First-principles data

SevenNet-0 (machine-learned potential) predicts that Nb6FeAs2 in P-62m has a lowest optical-branch frequency at the BZ center (negative for an imaginary mode) of 71.79 cm⁻¹.
TPSS predicts that N_O in magnesium selenate in I-4 (sublattice concentration 1/16) has a total magnetization of the cell of 1 Bohr magnetons and a largest local magnetic moment (spin contribution) of 0.577 Bohr magnetons.
SG4 gives the (110) surface plane of NbRu5Al4 in P4/mmm (d_slab = 8.6 Å) a calculated energy gap of 0.00 eV.
r2SCAN meta-GGA gives LaScAl2 in Fm-3m a DOS near EF (about ±0.4 eV) of 0.442 states/eV per atom.